Calculated properties

Task: estimate the r²SCAN result for RbCOF3 [No. 14].
Answer: electron effective mass m_e* at 3° from the (001) normal 0.56 m_e, conduction-band effective mass along b 0.57 m_e and electron mass 3° off the a-axis 0.60 m_e

Task: estimate the r²SCAN result for Na3P4 [R-3c].
Answer: effective mass of electrons in the (001) plane 1.5 m_e and electron effective mass along c 0.68 m_e

Q: What does r2SCAN+rVV10 give for PbInBr2F [Pmmn]?
A: The electron m* (∥ a) is 0.40 m_e, the conduction-band effective mass along b is 0.49 m_e and the electron effective mass along c is 0.54 m_e.

Task: estimate the r2SCAN+rVV10 result for Na3Ag2Br5 [No. 139].
Answer: effective mass of electrons in the (001) plane 0.28 m_e and electron effective mass along c 0.36 m_e

Q: What does r²SCAN give for SrYF5 [No. 123]?
A: The effective mass of electrons in the (001) plane is 1.2 m_e and the electron effective mass along c is 1.4 m_e.

Task: estimate the r²SCAN result for CaZn(AsO4)F [No. 15].
Answer: electron effective mass along a direction 13° from [101] 0.46 m_e and electron mass transverse to that direction 0.42 m_e

Q: What does r2SCAN+U give for CaZnCoF6 [No. 163]?
A: The effective mass of electrons in the (001) plane is 44 m_e.

Task: estimate the r2SCAN+rVV10 result for BSe [No. 42].
Answer: electron m* (∥ a) 0.27 m_e, electron effective mass along c 0.37 m_e and conduction-band effective mass along b 0.67 m_e

Q: What does r²SCAN give for K3ScNb2O8 [No. 164]?
A: The effective mass of electrons in the (001) plane is 0.99 m_e and the electron effective mass along c is 2.4 m_e.

Q: What does r2SCAN+rVV10 give for C10H9BrO5 [No. 2]?
A: The electron effective mass along a direction 13° from [1−1−1] is 1.4 m_e, the electron effective mass along a direction 6° from [101] is 3.8 m_e and the electron effective mass at 16° from the normal to the ac plane is 14 m_e.

Q: What does r2SCAN+U give for RaV(PO4)2 [No. 12]?
A: The electron m* (∥ a) is 2.2 m_e and the conduction-band effective mass along b is 5.7 m_e.

Task: estimate the r²SCAN result for NaNbS6 [No. 9].
Answer: effective electron mass at 3° to the c direction 2.6 m_e, electron eff. mass (3° off the (100) normal) 5.8 m_e and conduction-band effective mass along b 6.8 m_e

Task: estimate the r2SCAN+U+rVV10 result for Pu2VCl8 [C2/m].
Answer: conduction-band effective mass along b 9.3 m_e

Q: What does r²SCAN give for CaSO4 [No. 180]?
A: The effective mass of electrons in the (001) plane is 0.67 m_e and the electron effective mass along c is 0.65 m_e.

Q: What does r²SCAN give for LuWO4Cl [P-1]?
A: The electron effective mass along a direction 23° from [1−1−1] is 1.1 m_e, the electron effective mass m_e* at 21° from the (001) normal is 1.9 m_e and the electron mass 21° off the a-axis is 2.8 m_e.

Task: estimate the r²SCAN result for RaLa2H8 [No. 71].
Answer: electron m* (∥ a) 0.80 m_e, electron effective mass along c 1.5 m_e and conduction-band effective mass along b 1.9 m_e